HSE06 hybrid DFT run on inverse spinel Ga₂MgO₄ in Imma finished: calculated band gap = 4.5 eV
r2SCAN meta-GGA run on Mg₂CaLi₆O₆ in R3̄ finished: density = 2.75 g/cm³, energy above competing phases = 57 meV/atom, cohesive energy = 4.49 eV/atom